DFT results

According to r²SCAN, Li2TlAsS4 (I-42m) (+1.5% biaxial strain in the (100) plane) (remark: doubtful: two programs disagree under PBEsol) has an average electron effective mass of 0.89 m₀. According to r²SCAN, BaIrRhO6 (P312) has a formation energy from the elements of -1.40 eV atom⁻¹.